Simulation summary

| Formula | Symmetry | Method | Remark | Alloy formation enthalpy from the P4/mmm parent compounds Ti$_3$Fe$_2$Zn and Ti$_3$Fe$_2$In [meV per atom] |
|---|---|---|---|---|
| Ti6Fe4ZnIn | I4/mmm | BLYP | doubtful: it includes the strain energy of another functional's geometry | 12.47 |